Computed values

DD-PBE0 on HSE06 geometries run on wurtzite GaN [P63mc], Al on Ga's site next to Mn on Ga's site, charge +1, spin 3/2, about C1 symmetry, nucleus: Ga with 4 N at 1.93 to 2.00 Å, 3.21 Å from the atom with the most spin (remark: the isotropic part lacks core polarization) finished: ⁶⁹Ga isotropic hyperfine coupling = 22.1 MHz, Ga-69 dipolar hyperfine constant A_dip (A∥ = A_iso + 2A_dip) = 1.60 MHz
r2SCAN on HSE06 geometries run on β-Ga2O3, Tc dopant on a Ga site, charge +1, spin 3/2, on the Ga site with 6 O at a mean 2.00 Å, about Cs symmetry, nucleus: Ga with 4 O at 1.82 to 1.89 Å, 3.36 Å from the atom with the most spin (remark: the isotropic part lacks core polarization; in a test radical the isotropic part was over 25% off the all-electron value) finished: ⁶⁹Ga isotropic hyperfine coupling = 15.4 MHz, Ga-69 dipolar hyperfine constant A_dip (A∥ = A_iso + 2A_dip) = 1.09 MHz
HSE06 run on zinc blende gallium arsenide, W_i, charge +2, spin 1, about C3v symmetry, nucleus: Ga with 4 As at 2.38 to 2.53 Å and 1 W at 2.69 Å, 2.69 Å from the atom with the most spin, mean of 3 alike (remark: the isotropic part lacks core polarization) finished: ⁶⁹Ga isotropic hyperfine coupling = -59.1 MHz, Ga-69 dipolar hyperfine constant A_dip (A∥ = A_iso + 2A_dip) = -1.29 MHz
r2SCAN on HSE06 geometries run on alpha-Al2O3 [R-3c], Ga on Al's site next to interstitial O, charge -1, spin 1/2, about C1 symmetry, nucleus: Ga with 6 O at 1.90 to 2.15 Å, part of the defect, 4.08 Å from the atom with the most spin (remark: this charge is never the stable one; the isotropic part lacks core polarization; in a test radical the isotropic part was over 25% off the all-electron value) finished: ⁶⁹Ga isotropic hyperfine coupling = -39.8 MHz, Ga-69 dipolar hyperfine constant A_dip (A∥ = A_iso + 2A_dip) = 3.23 MHz
PBEsol on HSE06 geometries run on zinc-blende GaP [F-43m], S on P's site next to a vacancy of Ga, charge -1, spin 1/2, about Cs symmetry, nucleus: Ga with 4 P at 2.34 to 2.38 Å, 2.34 Å from the atom with the most spin, mean of 2 alike (remark: the isotropic part lacks core polarization) finished: ⁶⁹Ga isotropic hyperfine coupling = -19.1 MHz, Ga-69 dipolar hyperfine constant A_dip (A∥ = A_iso + 2A_dip) = 1.32 MHz
r2SCAN on HSE06 geometries run on rutile germanium dioxide, (Ga_Ge–Ga_Ge) defect complex, charge 0, spin 1, about Cs symmetry, nucleus: Ga with 6 O at 1.89 to 2.06 Å, part of the defect, 2.06 Å from the atom with the most spin (remark: the isotropic part lacks core polarization; in a test radical the isotropic part was over 25% off the all-electron value) finished: ⁶⁹Ga isotropic hyperfine coupling = -21.9 MHz, Ga-69 dipolar hyperfine constant A_dip (A∥ = A_iso + 2A_dip) = 0.24 MHz
DD-PBE0 on HSE06 geometries run on wurtzite aluminum nitride [P6_3mc], (C_N–Ga_Al) defect complex, charge +1, spin 1, about C1 symmetry, nucleus: Ga with 3 N at 1.90 to 1.94 Å and 1 C at 2.00 Å, part of the defect, 2.0 Å from the atom with the most spin (remark: the isotropic part lacks core polarization) finished: ⁶⁹Ga isotropic hyperfine coupling = -81.1 MHz, Ga-69 dipolar hyperfine constant A_dip (A∥ = A_iso + 2A_dip) = 10.5 MHz
PBEsol on HSE06 geometries run on monoclinic IGZO [P2/m], (W_In–V_In) defect complex, Ga and Zn ordered in rows, charge -1, spin 1/2, on the In site with 6 O at a mean 2.19 Å and the In site with 6 O at a mean 2.19 Å, about C1 symmetry, nucleus: Ga with 5 O at 1.87 to 2.17 Å, 3.57 Å from the atom with the most spin (remark: sensitive to the k-mesh; the isotropic part lacks core polarization) finished: ⁶⁹Ga isotropic hyperfine coupling = 54.2 MHz, Ga-69 dipolar hyperfine constant A_dip (A∥ = A_iso + 2A_dip) = 2.44 MHz